Simulation summary

## cotunnite-type CaH2 [Pnma], (010) surface, 5.4 Å film
HSE06@PBE results
calculated Eg (direct): 4.460 eV

## orthorhombic Mn2GaB [No. 31], (010) slab, 6.5-Å-thick slab
DFT (PBEsol) results
net magnetization: 1.1 Bohr magnetons per atom

## orthorhombic Ta2O5 [No. 65], (010) slab, 6.6-Å-thick slab
LAK results
remark: doubtful: it includes the strain energy of another functional's geometry
surface energy σ: 0.8 J/m²

## Cu3Ir [Pm-3m]
DFT (PBEsol) results
average DOS within approximately ±0.4 eV of the Fermi level: 0.698 states/eV per atom
Voigt–Reuss–Hill shear modulus: 65.37 GPa
E_VRH: 178.2 GPa
highest Γ-point phonon frequency of the simulation cell: 249.4 1/cm
direction-averaged ωp: 5.152 eV
(ρλ)_avg over directions: 8.310 10⁻¹⁶ Ω m²

## BaSrZnAs2 [P3m1], (11-20) surface, 6.6 Å film
DFT (PBEsol) results
ionisation energy: 3.8 eV

## wurtzite SiGe [P63mc]
DFT (PBEsol) results
unit-cell edge length a: 3.901 Å
c-axis lattice parameter: 6.439 Å
density: 3.942 g/cm^3
average nearest-neighbor distance: 2.393 Å
closest contact distance among atoms other than hydrogen: 2.393 Å

## Fe2ZrSi2 [I4/mmm], (100) surface, 3.8 Å film
DFT (PBE) results
remark: doubtful: it includes the strain energy of another functional's geometry
surface energy σ: 2.4 J/m²

## trigonal WMoSe2Te2 [No. 156], neutral W_Se (next to 3 Mo), 24 atoms per supercell
r2SCAN+rVV10 results
average outward displacement of the defect's nearest neighbors: -0.160 Å
displacement d_max of the most displaced host atom: 0.163 Å

## trigonal MgZnO2 [No. 156], La_Mg (site 2 of 2), x_La = 25%
HSE06 hybrid DFT results
calculated E_LUMO − E_HOMO: 0.000 eV

## tetragonal LiScCoH5 [No. 129], Hf_Sc, 1 in every 4 substituted
r2SCAN meta-GGA results
maximum site-projected spin moment: 0.234 μB

## hexagonal CoCu [No. 187]
DFT (PBEsol) results
net magnetization: 0.8 Bohr magnetons per atom

## Ti2InC MAX phase, (11-20) slab, 7.8-Å-thick slab
r2SCAN meta-GGA results
electron work function: 3.4 eV